According to HSE06 (partly with r2SCAN force constants) + T-matrix, the point defect Sc(Zn) in GaInZnO4 in R3m, No. 160 (ordered model, charge +1) (remark: not checked against measurements; the defect's scattering is probably a little low; a charged defect's resonance can depend on the cell's size; the real, disordered material conducts heat much less well) has a lowest resonant phonon-scattering frequency (sharp or broad, from the scattering phase shifts) of 3.0 THz. At the HSE06 (partly with r2SCAN force constants) + T-matrix level, Pd on Ga's site in wurtzite GaN in P63mc (neutral, 3 unpaired electrons) (remark: not checked against measurements; leaves out scattering by the defect's spin or reorientation) shows a lowest resonant phonon-scattering frequency (sharp or broad, from the scattering phase shifts) of 3.4 THz.